Q: What does rVV10 give for C18H8N4O2 [C2/m] (-2% uniaxial strain along [100])?
A: The E_strained − E_unstrained is 0.127 meV/atom and the uniaxial stress (tension positive) is -0.216 GPa.